Calculated properties

formula; case; functional; remark; length of the O-H bond, charge +4 [Å]; ωe of the O-H stretch, charge state +4 [cm-1]; fundamental O-H stretch frequency (anharmonic), charge state +4 [cm-1]; harmonic O-D bond-stretching wavenumber, charge state q = +4 [cm-1]; anharmonically corrected O-D stretch wavenumber for charge state +4 [cm-1]
V_O with 2 added H near the a-SiO2/a-InGaZnO4 interface; at a depth of 5.6 Å in amorphous SiO2 from interface 2; r²SCAN; "one site in one model; the passivant doesn't stay bonded at the defect; its depth differs with its charge; this method missed its lab check"; 0.967; 3746; 3578; 2727; 2637